Calculated properties

When Mg₂Se₂Te₅Zn₅ in R3m, #160 is calculated with PET-OMat-S (machine-learned potential), the shear modulus (Hill average) is 17.95 GPa, the Young's modulus (Hill average) is 47.14 GPa, the elastic constant C11 is 70.82 GPa, the elastic constant C12 is 30.35 GPa, the elastic constant C13 is 24.77 GPa and the elastic constant C33 is 77.22 GPa.